trigonal Hf₂Ag₃B₃ in P3̄m1, trigonal
functional: r²SCAN
ρ_calc: 10.76 g/cm^3
energy relative to the most stable decomposition products: 47 meV atom⁻¹
cohesive energy (E_coh): 5.56 eV/atom
total DOS at the Fermi energy: 0.21 per eV per atom